Computed values

Compound & Space group & Method & Result \\
\hline
Mg$_2$Pt$_3$Au$_3$ & Pmmm & DFT (r2SCAN) & C$_{abs}$/V of a small sphere in water (400–700 nm) 15 μm²/μm³; C$_{abs}$/V of a small sphere in water (700–1350 nm) 4.4 μm²/μm³ \\
Bi$_6$ZrO$_{12}$ & R$\bar{3}$ & DFT (r2SCAN) & volume scaling exponent of the magnetic moment 0.33; bulk modulus B 88.5 GPa \\
Tl$_2$HfSe$_3$ & P2$_1$/m & r2SCAN+rVV10 & shear modulus 18.1 GPa; modulus of elasticity 46.4 GPa; Poisson's ratio ν 0.28; density ρ 8.22 g/cc; bulk modulus B 34.6 GPa; universal anisotropy index A^U 1.8 \\
Pt2ZrGa & Cmcm & DFT (r2SCAN) & average interband contribution to Im(ε) in the 800–2500 nm range 17 \\
AgCuSe & C2/m & DFT (r2SCAN) & density of electronic states at ε$_F$ 0.048 per eV per atom \\
SrCoGe2 & Cmcm & DFT (r2SCAN) & magnetization M 0.00 μ_B/atom \\
Ca$_2$B$_5$ & C2/c & DFT (r2SCAN) & ε$_1$ at 633 nm 3.9; ε$_2$ at 633 nm 12 \\
Sc$_3$Zr$_2$TiN$_6$ & C2/m & DFT (r2SCAN) & elastic stiffness constant C$_{46}$ 0.3 GPa \\
Rb$_2$ZnCoF$_6$ & Fm$\bar{3}$m & r2SCAN+U & energy separation to the next valence band of the same spin 0.00 eV \\
CsBeH$_3$ & C2/m & DFT (r2SCAN) & average volume per atom 17.0 Å³ per atom \\
Sc$_5$Mg$_2$Ir$_2$Pd & P4/mbm & DFT (r2SCAN) & width of the hyperbolic region 0.00 eV; average interband contribution to Im(ε) in the 800–2500 nm range 38 \\
CeAl4C4 & I4/m & DFT (r2SCAN) & effective mass of conduction electrons within the a–b plane 3.7 m₀; m$_e$* along c 5.2 m₀ \\